Calculated properties

amorphous In-Ga-Zn oxide (In:Ga:Zn = 4:2:3), In atom (neighbours O at 2.06, 2.13, 2.20, 2.26 and 2.33 Å; nearest metal Zn at 3.05 Å; 2.18 Å from the defect) with the most spin in its sphere at an O vacancy (charge +1; the missing O was bonded to 4 In; nearest metals In at 2.2 Å, In at 2.3 Å, In at 2.4 Å, In at 2.5 Å and In at 3.2 Å) / r2SCAN (remark: not checked against measurements; a learned potential made the glass; it may ionize in a larger cell; this method's Ga and In couplings were 30 to 70% too small in two measured radicals; the isotropic part lacks core polarization; this form is never the stable one in HSE06) / isotropic ¹¹⁵In hyperfine coupling: 1246 MHz / principal ¹¹⁵In hyperfine value (smallest in size): 1222 MHz / principal ¹¹⁵In hyperfine value (middle in size): 1223 MHz / principal ¹¹⁵In hyperfine value (largest in size): 1292 MHz
low-k organosilicate glass (SiCOH) with a 1:1 CH3:Si ratio (Si22C22O33H66 supercell), reaction Si-O + NH3 → Si-NH2 + H-O of one molecule with one Si-O bond, attack at Si bearing 3 O and 1 C, leaving O 2-fold coordinated by Si with a 128° bond angle, one 1.65 Å bond chosen for low TS and product energies / transition-state theory on r²SCAN+rVV10 (remark: not checked against measurements; the glass is a bond-switching model; no tunnelling or back reaction) / log10 of the prefactor in s⁻¹ (including the zero-point term, 25 °C): 11.2 / log10 of the rate constant in s⁻¹ (once the molecule is beside the bond, 400 °C): 2.2 / log10 of the rate per bond in s⁻¹ (in equilibrium with the gas at 1 bar, 400 °C): -2.7 / log10 of the prefactor in s⁻¹ (including the zero-point term, 400 °C): 11.1 / log10 of the rate constant in s⁻¹ (once the molecule is beside the bond, 900 °C): 5.9 / log10 of the rate per bond in s⁻¹ (in equilibrium with the gas at 1 bar, 900 °C): 0.6
gas-phase reaction Sn(nBu)Cl3 → SnCl3 + nBu / a collision-limit estimate on PBE0-D3(BJ) (remark: not checked against measurements) / log10 of an upper bound on the high-pressure rate constant in s⁻¹ (200 °C): -9.4 / log10 of an upper bound on the high-pressure rate constant in s⁻¹ (300 °C): -4.2 / log10 of an upper bound on the high-pressure rate constant in s⁻¹ (400 °C): -0.6
pristine CoSi2(111) terminated by a complete Si–Co–Si triple layer, C atom (in CH3Al; bonded to 3 H and Al) of reacted AlHMe2 (split into CH3Al (on Co and Si), H (on Co and Si) and CH3 (on Si)), adsorbate coverage of 0.91 per nm² / r²SCAN ΔSCF on r²SCAN+rVV10 geometries (remark: its lab check passed, but had no case like this; other products may be lower) / core-level C 1s binding energy (from the Fermi level, calibrated to one measured line): 283.03 eV
aqueous Si(CH3)3-NHSiH3 + HF2⁻ reaction (Si–N cleavage, SiCN cluster model), microsolvated by 3 extra waters, 1 mol/L etchant, associative route / r²SCAN-D4/SMD//B3LYP-D4 (remark: this method missed its lab check; the change with temperature is unreliable; ωB97M-V's Si-N barriers are far below those from measured etch rates) / log10 of the Eyring rate per bond in s⁻¹ (80 °C, 1 mol/L of etchant): 0.1
O in the Σ = 5 (210) symmetric tilt boundary of fcc Rh, tilt axis [001], interstitial solute, 6.19×10¹⁴ atoms/cm² / PBEsol + Landauer transport (remark: the same calculation in r2SCAN missed its lab check on pure metals' clean boundaries; may not be converged) / specific resistance added to the clean boundary's: 0.187 fΩ m² / specific resistance: 0.504 fΩ m² / mean electron reflection probability: 54.1 % / Landauer conductance per area: 1.074 ×10¹⁵ S/m²
[Zn(NH3)2(OH)(H2O)2]⁺ in aqueous solution, trigonal-bipyramidal geometry, singlet state / B3LYP-D4/C-PCM with no outer waters / bond length from Zn to ammonia: 2.069 Å / bond length from Zn to hydroxide: 1.925 Å / shortest bond length from Zn to water: 2.285 Å / longest bond length from Zn to water: 2.315 Å
Si-Si bond oxidation in an aqueous medium with HO2⁻ as the oxidant (silicon represented by a SiH2(OH)-SiH2SiH3 cluster), stepwise oxidative pathway, 1 M etchant, 3 added explicit waters / LC-ωPBE-D3(BJ)/SMD//B3LYP-D4 (remark: this method missed its lab check; the change with temperature is unreliable) / log10 of the Eyring rate per bond in s⁻¹ (80 °C, 1 mol/L of etchant): 5.5
rutile TiO2 with 4 Ge for Ti in 8 formula units, one quasi-random cell, stress-free, space group Cm, the ideal rutile cell's axes a ≤ b, single domain at 0 K and fixed strain / LDA (remark: the same calculation in r2SCAN+rVV10 missed its lab check; seems to include a switch that may be irreversible; the cell is polar, so this may be a frozen ferroelectric's response; undoped rutile TiO2 comes out much too soft) / permittivity between fields of ±1 MV/cm (along b): 94.7 / polarization induced by 1 MV/cm (along b, in the stiffer sense): 3.64 μC/cm² / energy density stored at 1 MV/cm (along b, in the stiffer sense): 1.77 J/cm³ / polarization induced by 1 MV/cm (along b, in the softer sense): 12.96 μC/cm² / energy density stored at 1 MV/cm (along b, in the softer sense): 1.80 J/cm³
first intermediate in the aqueous cleavage of the Si-O bond of Si(OH)2F-OSi(OH)3 (a cluster model of SiO2) by HF with acetic acid, 3 further explicit waters, etchant at 1 mol/L, its parts already together, associative path; at this point: adduct / ωB97M-V/SMD//B3LYP-D4 / Si-O Wiberg bond order (bond to the leaving group): 0.66 / intrinsic atomic orbital charge on the central Si: 1.95 e / intrinsic atomic orbital charge on the leaving O: -1.02 e
amorphous indium gallium oxide with an atomic In:Ga ratio of 1:5, O atom (bonded to 3 Ga; 2.56 Å from the defect) at an O vacancy (charge 0; the missing O was bonded to 3 Ga; nearest metals Ga at 1.4 Å, Ga at 1.5 Å, Ga at 2.3 Å, Ga at 2.7 Å and Ga at 3.4 Å) / HSE06 on r²SCAN geometries (remark: such values missed their lab check; a learned potential made the glass; includes a lasting rearrangement of the glass) / quadrupole coupling C_Q of ¹⁷O: 5.38 MHz
a-In–Ga–Zn–O with cation ratio In:Ga:Zn = 1:3:6, O atom (bonded to 1 Ga and 3 Zn; 3.35 Å from the defect) at an O vacancy (charge +2; the missing O was bonded to 1 Ga and 3 Zn; nearest metals Zn at 1.9 Å, Zn at 2.4 Å, Ga at 2.8 Å, Zn at 3.0 Å and Zn at 3.1 Å) / r2SCAN (remark: such values missed their lab check; a learned potential made the glass) / quadrupole coupling C_Q of ¹⁷O: 3.93 MHz / field-gradient asymmetry η: 0.84